Simulation summary

When orthorhombic ordered Sn0.5Si0.25Ge0.25O2 [Immm] is calculated with rigid-ion Morse (force field) (remark: doubtful: the cell and its end members may not have kept one structure), the ΔE_mix vs. Immm SnGeO4 and Immm SnSiO4 is -2.209 meV atom⁻¹. When orthorhombic ordered Sn0.5Si0.125Ge0.375O2 [Imm2] is calculated with HSE06 (remark: doubtful: it includes the strain energy of another functional's geometry), the ΔE_mix vs. Immm SnGeO4 and Immm SnSiO4 is 4.820 meV atom⁻¹.